Computed values

HSE06 on r2SCAN geometries predicts that an O atom (bonded to 2 In and 1 Ga; 2.91 Å from the defect) at an O vacancy holding one H (charge +1; as H on metal; the missing O was bonded to 2 Ga and 1 Zn; nearest metals Ga at 1.7 Å, Ga at 1.9 Å, Zn at 2.3 Å, Ga at 3.6 Å and In at 3.8 Å) in low-density amorphous InGaZnO₄ (4.75 g/cm³) (remark: such values missed their lab check; a learned potential made the glass) has a ¹⁷O QCC (C_Q) of 5.07 MHz.